DFT results

PBEsol gives Cl diffusion along the fcc Ir Σ3[1-10](111) STGB (remark: the same calculation in r2SCAN missed its lab check) a migration energy of the substitutional chlorine–iridium vacancy complex along [1-10] of 3.09 eV and a migration energy of the substitutional chlorine–iridium vacancy complex along [11-2] of 3.09 eV.